Simulation summary

formula & symmetry & method & result & lab value \\
\hline
cubic perovskite CsCaCl3 & Pm-3m & time-dependent LDA & energy loss at the strongest EEL peak by time-dependent density functional theory 20.3 eV & - \\
D023 Pd3In & - & anisotropic Eliashberg theory in PBEsol & Tc obtained by solving the anisotropic Eliashberg equations 0.0 K & - \\
CsClF & I4/mmm & HSE06 & electronic contribution to the dielectric constant 2.41; lowest Γ-point optical vibrational wavenumber 37 1/cm; highest zone-centre vibrational frequency including the LO shift 468 1/cm; birefringence Δn at zero frequency 2.00; ω_min of the polar optical modes 69 1/cm & - \\
uranium nitride UN & R-3m & r2SCAN & density 14.14 g/cm3; energy above the convex hull of competing phases -113 meV atom⁻¹; cohesive energy (E_coh) 6.64 eV atom⁻¹; DOS(EF) 0.60 per eV per atom & UN (cubic, Fm-3m): density 14.32 g/cm³, cohesive energy 6.68 eV per atom (atomization enthalpy at 298 K, thermochemical cycle) \\
sodium mercury indium oxide NaHg2InO4 & C2/m & r2SCAN+rVV10 & formation enthalpy -1.16 eV atom⁻¹ & - \\
intermetallic NaTl2Bi & Fm-3m & PBEsol & magnetic moment per atom 0.00 μB/atom & - \\
intermetallic WReAl & P4/nmm & r2SCAN, quasi-harmonic to first order & direction-averaged linear expansion coefficient αL(300 K) computed with the r2SCAN functional 5.5 ×10⁻⁶ K⁻¹; mean αL (r²SCAN, 300–1000 K) 5.9 ×10⁻⁶ K⁻¹; mode-averaged Grüneisen parameter at 300 K calculated with the r²SCAN functional 1.68; r2SCAN thermal pressure coefficient at 300 K 4.26 MPa/K & - \\
yttrium niobium sulfide YNb3S6 & R32 & r2SCAN & formation enthalpy -1.62 eV atom⁻¹ & - \\